Simulation summary

electron-induced dipolar dissociation of gaseous MoO₂Br₂ into Br⁻ and MoO₂Br⁺
functional: r²SCAN-D4//ωB97X-D3(BJ)
remark: not checked against measurements
Eth (thermochemical, 0 K): 9.54 eV